## KNa3Li4(O2)4 (P-3m1), (10-12) surface
r²SCAN results
ionization energy: 2.39 eV

## Sc4Ca2SiSe5 (P-3m1)
a learned potential, on a structure that the potential relaxed and DFT didn't results
volume by a learned potential, on a structure that it relaxed and DFT didn't: 21.78 Å³ per atom
formation energy by a learned potential, on a structure that it relaxed and DFT didn't: -1.772 eV per atom
energy above rivals by a learned potential, on a structure that it relaxed and DFT didn't: 63 meV per atom

## Bi4BaRb3O12 (P4/mmm)
r²SCAN+rVV10 results
net magnetic moment: 0.00 μB/atom

## Co6MnTa (Fm-3m)
r²SCAN results
largest atomic moment: 3.59 μB
magnetisation: 1.41 T
size of the spin polarisation at Fermi level: 64 %
lead of parallel spins over the best other order: 50 meV per magnetic atom

## TeSeO4 (P21)
DD-r²SCANH with spin-orbit coupling results
theoretical band gap: 4.68 eV

## Li2BeSnTe4 (Pm)
r²SCAN+rVV10 results
shear modulus: 8 GPa
Young's modulus: 23 GPa

## SnCaBa (Pnma)
HSE results
theoretical band gap: 0.63 eV

## AgAuAs2Te2 (C2)
phonons at Γ and the response to a field (r²SCAN+rVV10) results
static permittivity, as AMSET was given it: 26.4
polar phonon's effective energy: 12 meV

## Al3GaFe4 (Pmmm), (112) surface plane
r²SCAN results
work function: 4.72 eV

## Sc2ZrTe3 (R-3m)
r²SCAN+rVV10 results
net magnetic moment: 0.00 μB/atom

## Zn2Cd3Hg3S8 (R3m)
r²SCAN+rVV10 results
volume: 23.7 Å³/atom

## Cd3Ag (Pm-3m), (221) surface plane
r²SCAN results
work function: 4.11 eV

## AgAuSiSe3 (Cc)
r²SCAN+rVV10 results
lattice thermal conductivity along a at 300 K by the Boltzmann equation in r2SCAN: 0.49 W/(m K)
lattice thermal conductivity along b at 300 K by the Boltzmann equation in r2SCAN: 0.41 W/(m K)
lattice thermal conductivity along c at 300 K by the Boltzmann equation in r2SCAN: 0.58 W/(m K)
free path beyond which half of the heat is carried at 300 K by the Boltzmann equation in r2SCAN: 20.8 nm
mean lattice thermal conductivity with one isotope of each element at 300 K by the Boltzmann equation in r2SCAN: 0.50 W/(m K)
share of the heat-carrying phonons' scattering that is by four-phonon collisions at 300 K by the Boltzmann equation in r2SCAN: 22.6 %

## Pt6TaHf2 (Cmcm)
r²SCAN results
volume: 16.8 Å³/atom

## As2Te (P-3m1)
r²SCAN results
root-mean-square Fermi velocity: 15.14 10⁵ m/s
plasma frequency along a: 10.67 eV
plasma frequency along b: 10.67 eV
plasma frequency along c: 10.77 eV

## Ga2ZnCuBa8N8 (P-1)
optB86b-vdW results
formation energy: -0.61 eV/atom

## CuPrRaS3 (Cmcm)
r²SCAN+rVV10 results
density: 5.77 g/cm³
energy above competing phases: -53 meV/atom

## Pt3As2Se9 (P31m)
r²SCAN+D4 results
volume: 25.6 Å³/atom

## xenotime-type LuPO4
G0W0 with spin-orbit coupling results
theoretical band gap: 9.22 eV
lab value: band gap = 8.3 eV

## rhombohedral TiBaO3 (R3m)
an optimally tuned hybrid with spin-orbit coupling results
theoretical band gap: 4.25 eV
lab value: TiBaO3 (tetragonal, P4mm): band gap = 3.3 eV

## WTe5 (Cmcm), (021) surface plane
r²SCAN+rVV10 results
remark: perhaps lowered by a distortion
surface energy: 0.15 J/m2

## wurtzite GaN, carriers: holes
a thermal average over PBEsol's bands (fitted to HSE06's, with spin-orbit coupling) results
holes' conductivity mass on HSE06's bands: 1.531 mₑ

## Sc3AlB4N2 (R-3m)
r²SCAN results
shear modulus: 178 GPa
Young's modulus: 416 GPa

## LuBiB15C11N15H26Te3 (P1)
HSE results
theoretical least direct gap: 1.79 eV